compound	space group	case	method	remark	result
tetragonal HfNbRh6 intermetallic	P4/mmm, tetragonal	neutral Rh monovacancy (site 2 of 2), 32 atoms per supercell	r2SCAN meta-GGA	-	mean outward shift of the defect site's first shell of neighbours -0.020 Å; largest shift of a host atom 0.081 Å
tetragonal Ca2Pt4Al3Si (calcium platinum aluminum silicide)	P-4m2, tetragonal	Sn at the Al position (5-fold site), 1-in-12 replacement	r²SCAN+D3(BJ)-ATM	-	substitution energy 0.9 eV
tetragonal ordered TiVGe0.5Si0.5	P4mm, tetragonal	Hf at the vanadium position, 1-in-8 replacement	r2SCAN meta-GGA	-	density of states within about 0.4 eV of the Fermi level 0.598 states/eV per atom
LaYP2	R-3m	-	DFT (PBEsol)	-	density of states within about 0.2 eV of the Fermi level 0.121 states/eV per atom; shear modulus (Hill average) 52.19 GPa; Young's modulus (Hill average) 129.7 GPa; elastic constant C11 148.3 GPa; elastic constant C12 43.03 GPa; elastic constant C13 59.32 GPa
tetragonal AgIn5 intermetallic	P4/mmm, tetragonal	(1 1 0) facet, d_slab = 9.2 Å	DFT (PBEsol)	doubtful	density of states within about 0.2 eV of the Fermi level 0.448 states/eV per atom
pyrite-type SnN2	-	-	HSE12s	-	calculated band gap 2.6 eV
Cu3Au-type Ni3Pt	-	(3 1 1) facet, d_slab = 4.3 Å	PET-OMat-S (machine-learned potential)	-	surface energy 2.1 J/m2
tetragonal Nb2Co2GaSb (niobium cobalt gallium antimonide)	I-42d, tetragonal	-	MACE-MPA-0 (machine-learned potential)	-	shear modulus (Hill average) 78.04 GPa; Young's modulus (Hill average) 203.7 GPa; elastic constant C11 291.9 GPa; elastic constant C12 111.7 GPa; elastic constant C13 113.2 GPa; elastic constant C33 309.2 GPa
hexagonal Y6FeSn2 intermetallic	P-62m, hexagonal	(10-10) facet, d_slab = 20.9 Å	DFT (PBEsol)	-	magnetic moment 0.0 μB/atom
NiPd2Sn4	P1	-	r2SCAN meta-GGA	-	volume 20 Å³/atom
Ga6NP5	P3m1	neutral Ga vacancy (site 3 of 6), 48-atom cell, from the pure elements	DFT-LDA	doubtful: it includes the strain energy of another functional's geometry	formation energy 4.1 eV
alpha-cristobalite beryllium fluoride	-	(0 0 1) facet, d_slab = 5.0 Å	r2SCAN meta-GGA	-	ionization potential 9.8 eV
K2HSBr	P21/m	(010) surface, 7.2 Å film	DFT (PBEsol)	-	ionization potential 4.8 eV
Al7P6As	R3m	neutral P vacancy (site 5 of 6), 56-atom cell	PBEsol0	-	calculated gap between filled and empty levels 0.000 eV
hexagonal RbZnP (rubidium zinc phosphide)	P6_3/mmc, hexagonal	(11-20) facet, d_slab = 6.1 Å	HSE06 hybrid DFT	-	electron affinity 2.3 eV
orthorhombic ordered Sc2CS0.5Te0.25Se0.25	Imm2, orthorhombic	-	PET-OMAD-S (machine-learned potential)	-	volume 16 Å³/atom